An In atom (bonded to 4 O; to 5 O without the defect; 2.79 Å from the defect) at an O vacancy holding two H (charge 0; as two H on metals; the missing O was bonded to 3 In and 1 Ga; nearest metals Ga at 1.9 Å, In at 2.3 Å, In at 2.4 Å, In at 2.8 Å and In at 3.6 Å) in underdense amorphous InGaZnO4 of density 5.53 g/cm³ was studied in DFT (r2SCAN) (remark: not checked against measurements; a learned potential made the glass; includes a lasting rearrangement of the glass; with the core hole its sign may differ), where its initial-state ΔBE(In 1s) vs. the In mean in the defect-free film equals 0.22 eV and its initial-state In 1s core-level binding energy shift relative to the same atom in the defect-free structure equals 0.10 eV.